DFT results

* 2H-aluminium nitride, nitrogen monovacancy (V_N), charge state +1, free-carrier scattering neglected, defect concentration 1 × 10²⁰ cm⁻³, T = 300 K, RTA: PBEsol (partly with r2SCAN force constants) + T-matrix and Boltzmann transport (remark: the same calculation in r2SCAN missed its lab check on dopants that give free carriers; the defect's scattering is probably a little low; a lower structure may have been missed; this charge state may not be the stable one) frequency below which phonons carry 50% of the heat 3.4 THz, phonon mean free path ℓ at which the normalised accumulated κ is 50% 520 nm
* cubic diamond (carbon), interstitial aluminum atom (Alᵢ), q = +2, S = 1/2, n_def = 1 × 10²⁰ cm⁻³, T = 300 K, RTA solution, no scattering by free electrons or holes: r2SCAN + T-matrix and Boltzmann transport (remark: this method missed its lab check on dopants that give free carriers; leaves out scattering by the defect's spin or reorientation) frequency below which phonons carry 50% of the heat 4.5 THz, phonon mean free path ℓ at which the normalised accumulated κ is 50% 2500 nm
* cubic boron monoarsenide, tin substituting for boron (Sn_B), charge state +1, free-carrier scattering neglected, defect concentration 1 × 10²⁰ cm⁻³, T = 300 K, RTA: HSE06 (partly with r2SCAN force constants) + T-matrix and Boltzmann transport (remark: the same calculation in r2SCAN missed its lab check on dopants that give free carriers; from a small supercell, whose images affect the defect strongly) frequency below which phonons carry 50% of the heat 4.3 THz, phonon mean free path ℓ at which the normalised accumulated κ is 50% 210 nm
* c-boron nitride, chlorine substituting for nitrogen (Cl_N), charge state +2, free-carrier scattering neglected, defect concentration 1 × 10²⁰ cm⁻³, T = 300 K, RTA: r2SCAN + T-matrix and Boltzmann transport (remark: this method missed its lab check on dopants that give free carriers; the defect's scattering is probably a little low) frequency below which phonons carry 50% of the heat 6.6 THz, phonon mean free path ℓ at which the normalised accumulated κ is 50% 450 nm
* 3C-carborundum, interstitial fluorine atom (Fᵢ), charge state +1, free-carrier scattering neglected, defect concentration 1 × 10²⁰ cm⁻³, T = 300 K, RTA: r2SCAN + T-matrix and Boltzmann transport (remark: this method missed its lab check on dopants that give free carriers; the defect's scattering is probably a little low; may not be converged in the phonon mesh; rough, as an atom is too loosely held to be harmonic) frequency below which phonons carry 50% of the heat 3.8 THz, phonon mean free path ℓ at which the normalised accumulated κ is 50% 840 nm
* zinc blende GeSi, bismuth substituting for germanium (Bi_Ge), ordered host, 1×10²⁰ defects per cm³ in charge state +1, at 300 K, within the RTA, excluding free-carrier scattering: PBEsol (partly with r2SCAN force constants) + T-matrix and Boltzmann transport (remark: the same calculation in r2SCAN missed its lab check on dopants that give free carriers; the real, disordered material conducts heat much less well) frequency below which phonons carry 50% of the heat 1.4 THz, phonon mean free path ℓ at which the normalised accumulated κ is 50% 180 nm
* β-gallium sesquioxide [C2/m], aluminum substituting for gallium (Al_Ga), tetrahedral Ga site, neutral, 1e20 defects/cm³, 300 K, relaxation-time approximation: HSE06 (partly with r2SCAN force constants) + T-matrix and Boltzmann transport (remark: the same calculation in r2SCAN missed its lab check) frequency below which phonons carry 50% of the heat 2.2 THz, phonon mean free path ℓ at which the normalised accumulated κ is 50% 77 nm
* diamond cubic elemental silicon, substitutional cobalt atom (Co_Si), neutral charge state, 1 unpaired electron, defect concentration 1 × 10²⁰ cm⁻³, T = 300 K, RTA: r2SCAN + T-matrix and Boltzmann transport (remark: this method missed its lab check; leaves out scattering by the defect's spin or reorientation; rough, as its electronic state depends on the k-points) frequency below which phonons carry 50% of the heat 4.3 THz, phonon mean free path ℓ at which the normalised accumulated κ is 50% 64 nm
* sapphire (aluminum(III) oxide), tungsten substituting for aluminum (W_Al), charge state +3, free-carrier scattering neglected, defect concentration 1 × 10²⁰ cm⁻³, T = 300 K, RTA: PBEsol (partly with r2SCAN force constants) + T-matrix and Boltzmann transport (remark: the same calculation in r2SCAN missed its lab check on dopants that give free carriers; the defect's scattering is probably a little low) frequency below which phonons carry 50% of the heat 5.0 THz, phonon mean free path ℓ at which the normalised accumulated κ is 50% 25 nm
* ZnInGaO4 [R3m], vacancy on O's site, ordered model, (1 Zn + 3 In)-coordinated O site, charge +2, no free-carrier scattering, 1e20 defects/cm³, 300 K, relaxation-time approximation: r2SCAN + T-matrix and Boltzmann transport (remark: this method missed its lab check on dopants that give free carriers; the defect's scattering is probably a little low; the real, disordered material conducts heat much less well; a lower structure may have been missed; this charge state may not be the stable one) frequency below which phonons carry 50% of the heat 1.4 THz, phonon mean free path ℓ at which the normalised accumulated κ is 50% 220 nm
* bixbyite diindium trioxide [Ia3̄], molybdenum substituting for indium (Mo_In), In site with C2 symmetry, charge state +3, free-carrier scattering neglected, defect concentration 1 × 10²⁰ cm⁻³, at 300 K, within the RTA: r2SCAN + T-matrix and Boltzmann transport (remark: this method missed its lab check on dopants that give free carriers; the defect's scattering is probably a little low) frequency below which phonons carry 50% of the heat 1.3 THz, phonon mean free path ℓ at which the normalised accumulated κ is 50% 150 nm
* wurtzite GaN [P63mc], vacancy on N's site, charge +3, no free-carrier scattering, 1e20 defects/cm³, 300 K, relaxation-time approximation: PBEsol (partly with r2SCAN force constants) + T-matrix and Boltzmann transport (remark: the same calculation in r2SCAN missed its lab check on dopants that give free carriers; the defect's scattering is probably a little low; a lower structure may have been missed; this charge state may not be the stable one) frequency below which phonons carry 50% of the heat 1.9 THz, phonon mean free path ℓ at which the normalised accumulated κ is 50% 670 nm
* cubic aluminium arsenide, selenium substituting for arsenic (Se_As), charge state +1, free-carrier scattering neglected, defect concentration 1 × 10²⁰ cm⁻³, T = 300 K, RTA: PBEsol (partly with r2SCAN force constants) + T-matrix and Boltzmann transport (remark: the same calculation in r2SCAN missed its lab check on dopants that give free carriers; the defect's scattering is probably a little low; the change in the bonds probably reaches beyond the atoms calculated) frequency below which phonons carry 50% of the heat 2.0 THz, phonon mean free path ℓ at which the normalised accumulated κ is 50% 300 nm
* zinc blende boron monophosphide [F4̄3m], interstitial nickel atom (Niᵢ), charge state 0, defect concentration 1×10²⁰ cm⁻³, T = 300 K, within the RTA: PBEsol (partly with r2SCAN force constants) + T-matrix and Boltzmann transport (remark: the same calculation in r2SCAN missed its lab check) frequency below which phonons carry 50% of the heat 6.2 THz, phonon mean free path ℓ at which the normalised accumulated κ is 50% 140 nm
* diamond-cubic germanium, interstitial gold atom (Auᵢ), charge state +1, free-carrier scattering neglected, defect concentration 1 × 10²⁰ cm⁻³, T = 300 K, RTA: PBEsol (partly with r2SCAN force constants) + T-matrix and Boltzmann transport (remark: the same calculation in r2SCAN missed its lab check on dopants that give free carriers; the host's gap nearly or wholly closes in this functional; rough, as an atom is too loosely held to be harmonic; sensitive to a small gap between the defect's levels) frequency below which phonons carry 50% of the heat 0.86 THz, phonon mean free path ℓ at which the normalised accumulated κ is 50% 440 nm
* zinc blende gallium monoarsenide [F4̄3m], germanium substituting for gallium (Ge_Ga), charge state +1, free-carrier scattering neglected, defect concentration 1 × 10²⁰ cm⁻³, T = 300 K, RTA: PBEsol (partly with r2SCAN force constants) + T-matrix and Boltzmann transport (remark: the same calculation in r2SCAN missed its lab check on dopants that give free carriers; the defect's scattering is probably a little low) frequency below which phonons carry 50% of the heat 1.6 THz, phonon mean free path ℓ at which the normalised accumulated κ is 50% 240 nm